Computed values

amorphous Hf₀.₈₆Ti₀.₀₉Si₀.₀₅O₂ | r²SCAN with HSE06's shift (remark: a learned potential made the glass) | calculated Tauc bandgap Eg: 4.49 eV | index of refraction (n) for 633 nm light: 2.092